Task: estimate the r2SCAN result for PdCuTe2Se2 (P2/m) (1 + 1 superlattice).
Answer: mean nearest-neighbour (NN) distance of tellurium for a coordination number of 3 2.689 Å and mean nearest-neighbour (NN) distance of selenium for a coordination number of 3 2.558 Å